Si(100)-(2×1):H with one H per dimer atom, dicarbonyl(methylcyclopentadienyl)(nitrosyl)molybdenum adsorbed, slab cell with a surface area of 1.18 nm² by HSE06-D3(BJ)//r²SCAN+rVV10 (remark: not checked against measurements) → molecular adsorption energy, E(surface + molecule) − E(surface) − E(molecule) -0.70 eV